Computed values

compound, case, functional, remark, result
an isolated pair of neutral B and Na atoms, "lowest electronic state found, relative to the separate atoms", scalar-relativistic CCSD(T), not checked against measurements, interaction energy at a separation of 1.2 Å 9.029 eV; interaction energy at a separation of 1.3 Å 6.612 eV; interaction energy at a separation of 1.4 Å 4.746 eV; interaction energy at a separation of 1.5 Å 3.292 eV; interaction energy at a separation of 1.6 Å 2.175 eV; interaction energy at a separation of 1.8 Å 0.741 eV
Ru at the coincidence heterointerface formed by Ta-terminated trigonal Ta2N(0001) and Cu(111), "0.72 nm² of interface per solute atom, surface cell ratio 13:9, relative rotation 13.9°, residual Ta2N strain -1.2% / -1.2%", PBEsol, "the same calculation in r2SCAN missed its lab check; an idealized interface, with no sites tried inside the Ta2N; the conductor would break within itself first", "solute-induced change in the work of separation per solute atom in the Rice-Wang model, solute on the Ta2N side after fracture (negative = embrittling) -0.07 eV"
I41/amd TiO2 (anatase) as a freestanding (001) slab 6 cation layers thick, "2×2 supercell, 3 HF adsorbed on each surface per 57 Å² cell", r2SCAN on r2SCAN+rVV10 geometries, not checked against measurements; these methods wrongly put other TiO2 phases below rutile, "relative energy (bulk P42/mnm rutile plus free HF at 0 K taken as zero) -136.1 meV per cation; E_rel of the parent bulk (ref. bulk rutile, P42/mnm) -42.5 meV per cation"
a vacancy of S in free-standing monolayer SnS (puckered), -, rev-vdW-DF2, an unsure charge correction; its spin or shape changed in this method; such values missed their lab check, (+/2+) CTL above the VBM 0.22 eV; (+/2+) CTL below the CBM 1.29 eV; ε(+2/+1) vs. vacuum -4.58 eV